Simulation summary

Ru(0001)-p(2×2)-O (θ = 1/4, hcp sites), surface Ru atom (bonded to O and 9 Ru, and to 2 C and Co of the adsorbate; 1.0 Å below the adsorbate-free surface's top heavy atom) beside reacted dicobalt hexacarbonyl tert-butylacetylene (split into C12H9Co2O6 (on O and Ru) and H (on Ru)), adsorbed at an areal density of 0.57/nm² by RPBE ΔSCF on r²SCAN+rVV10 geometries (remark: its lab check passed, but had no case like this; other products may be lower) -> EB(Ru 3d5/2) (EF = 0, calibrated to one experimental line) 280.13 eV, Ru 3d5/2 chemical shift referenced to the substrate's own Ru 3d5/2 line 0.14 eV